Simulation summary

Rh3NiO8 (Pmmm), metal: Li | DFT (r2SCAN) | cathodic limit vs. Li: 3.92 V | Li capacity of the first reduction step: 32 mAh/g